DFT results

Q: What does GGA-PBEsol give for a neutral Sc-on-P antisite in Sc2Rh5P2 (P4/mmm) (36-atom cell)?
A: The density of states within about 0.4 eV of the Fermi level is 0.534 states/eV per atom.

Task: estimate the r²SCAN result for Ba at the Sr position (Ba_Sr) in SrIrRh₂Ga₄ (R-3m) (sublattice concentration 1/4).
Answer: density of states within about 0.4 eV of the Fermi level 0.381 states/eV per atom

Task: estimate the r²SCAN result for Zr₂TiCo₆P₆ (Fmmm).
Answer: density of states within about 0.4 eV of the Fermi level 0.394 states/eV per atom, spin polarisation near the Fermi level -4.10 %, largest spin moment on one atom 0.683 μB and energy of mixing from ZrCo2P2 and TiCo2P2 in the I4/mmm structure 4.134 meV/atom

Task: estimate the OFR2 result for Cl substituting for S (site 3 of 6) in TiSn3S6Te2 (P3m1) (1 in 24) (remark: doubtful).
Answer: density of states within about 0.4 eV of the Fermi level 0.352 states/eV per atom

Task: estimate the r2SCAN+SOC result for In₉SnBi₂ (P4/mmm).
Answer: density of states within about 0.4 eV of the Fermi level 0.494 states/eV per atom

Q: What does rSCAN give for Ti₄ZnAl₁₁ (P4mm)?
A: The density of states within about 0.4 eV of the Fermi level is 0.338 states/eV per atom.

Task: estimate the GGA-PBEsol result for a neutral Pd vacancy (V_Pd) (13-fold site) in Pd₂Sn (P-62m) (27 atoms/cell).
Answer: density of states within about 0.4 eV of the Fermi level 0.313 states/eV per atom

Q: What does GGA-PBEsol give for neutral Ga on the Co site (Ga_Co) in Zr₄CoGa (P4/mcc) (24 atoms/cell)?
A: The density of states within about 0.4 eV of the Fermi level is 1.210 states/eV per atom.

Task: estimate the r2SCAN+rVV10+SOC result for PdTe₂ (P-3m1).
Answer: density of states within about 0.4 eV of the Fermi level 0.454 states/eV per atom

Task: estimate the HSE12 result for neutral Cu on the Co site (Cu_Co) in CoNi₄Cu₃ (P2/m) (32 atoms/cell).
Answer: density of states within about 0.4 eV of the Fermi level 0.229 states/eV per atom, spin polarisation near the Fermi level -17.59 %, net spin moment of the cell 19.94 μB and largest spin moment on one atom 2.257 μB

Q: What does r²SCAN give for neutral Sc on the Ga site (Sc_Ga) in Sc₂AgGa (Fm-3m) (32 atoms/cell)?
A: The density of states within about 0.4 eV of the Fermi level is 0.924 states/eV per atom.

Q: What does BEEF-vdW give for Ga at the Si position (Ga_Si) (next to 3 Ni and 6 Ti) in TiNiSi (P-62m) (sublattice concentration 1/9)?
A: The density of states within about 0.4 eV of the Fermi level is 0.735 states/eV per atom.

Q: What does HSE06 give for Sb substituting for Zr in AlB2-type ZrB2 (P6/mmm) (6.25% Sb)?
A: The density of states within about 0.4 eV of the Fermi level is 0.092 states/eV per atom.

Task: estimate the GGA-PBEsol result for Cd at the Y position (Cd_Y) in AlB2-type YB₂ (sublattice concentration 1/8).
Answer: density of states within about 0.4 eV of the Fermi level 0.278 states/eV per atom

Task: estimate the r²SCAN result for a neutral Zr vacancy in HfZrNi4 (F-43m) (24-atom cell).
Answer: density of states within about 0.4 eV of the Fermi level 0.769 states/eV per atom

Task: estimate the BEEF-vdW result for As substituting for Se (site 2 of 2) in NbSe2 (Cm) (1 in 24) (remark: doubtful: the cells may differ in a second way, such as a distortion that only some of them made, so their differences needn't come from the stated change).
Answer: density of states within about 0.4 eV of the Fermi level 0.680 states/eV per atom